First-principles data

When the reaction Ta(CH3O)5(g) + 2 SiH4(g) → TaSi2(s) + 5 CO(g) + 23/2 H2(g) is calculated with ωB97M-V with measured sublimation enthalpies and rev-vdW-DF2's formation energy of the solid (remark: this method missed its lab check), the reaction enthalpy at 298 K is 7.03 eV.